crystal & space group & theory & largest lasting moment of a d shell in the paramagnet [μB] & largest instantaneous moment of a d shell [μB] \\
\hline
TiMoCoAl & F-43m & PBEsol+DMFT & 0.471 & 1.750 \\
tetragonal Ge1 O4 Ti1 & I4$_{1}$/a & PBEsol+DMFT & 0.000 & 1.157 \\